Simulation summary

α-tin [Fd-3m, #227], substitutional copper, substitution level 1/32 | BEEF-vdW (remark: doubtful) | substitutional energy: 1.13 eV
Ta2NbCN2 [P3m1], Mo substituting for Nb, 1 in 4 | DFT (PBEsol) | substitutional energy: 0.38 eV